{"compound": "one Al adatom on strained Cu(110) (εxx = εyy = +3%)", "method": "transition-state theory on PBEsol with r²SCAN+rVV10's prefactor", "remark": "not checked against measurements; the adatom is metastable, as it's lower once it enters or rearranges the surface", "per-path rate constant for hopping in the lowest-barrier direction at 25 °C [s⁻¹]": 4.4e+09, "per-path rate constant for hopping in the lowest-barrier direction at 100 °C [s⁻¹]": 1.7e+10, "per-path rate constant for hopping in the lowest-barrier direction at 250 °C [s⁻¹]": 7.5e+10}
{"compound": "bare GaSb(110)", "system": "etch step (*Cl)(*SbCl)GaCl2 → the surface without it + GaCl3(g) (GaCl3 leaving; once the site has reacted with 3 Cl2), 1.58 nm² cell", "method": "RPBE//r²SCAN+rVV10", "remark": "not checked against measurements; other bonds change too", "overall reaction energy to the desorbed products [eV]": -0.78, "product desorption energy [eV]": 0.35}
{"compound": "LaF3(0001)", "system": "ligand transfer F* + SiHCl3 → Cl* + SiHFCl2, which hands Cl to a top La atom (originally bonded to 9 F), 1.33 nm² cell", "method": "RPBE//r²SCAN+rVV10", "remark": "r2SCAN+rVV10 missed its lab check on barriers; a higher saddle may lie on the way; a more strongly bound state lies off this path; other bonds change too", "max_(i<j) (Ej − Ei) along the reaction path, including desorption [eV]": 0.52}
{"compound": "non-crystalline In–Ga–Zn oxide with [In]:[Ga]:[Zn] = 2:1:2", "system": "O atom (bonded to 2 In and 1 Zn; 3.41 Å from the defect) at interstitial H (charge -1; as a hydroxyl; nearest metals Zn at 2.5 Å, In at 2.8 Å, In at 3.0 Å, In at 3.1 Å and Zn at 3.2 Å)", "method": "LAK on r²SCAN geometries", "remark": "such values missed their lab check; a learned potential made the glass; metals trap two of the electrons, and in HSE06 such forms are almost never as stable as charge +1", "nuclear quadrupole coupling constant C_Q of ¹⁷O [MHz]": 4.82}